| Formula | Case | Functional | Remark | Ground-state Bader charge of C [e] | C Bader charge (core-hole state, incl. hole charge) [e] | Bader electrons gained by the adsorbate upon core-hole creation (overestimates the charge transfer) |
|---|---|---|---|---|---|---|
| amorphous HfO2 surface at a coverage of 6.7 OH per nm² | C atom (bonded to 3 H and C) of intact adsorbed MeCHO, surface coverage 0.84 nm⁻² | r²SCAN on r²SCAN+rVV10 geometries | one small patch, and a learned potential made the glass; a bond of the surface opens | 0.04 | -1.13 | 0.18 |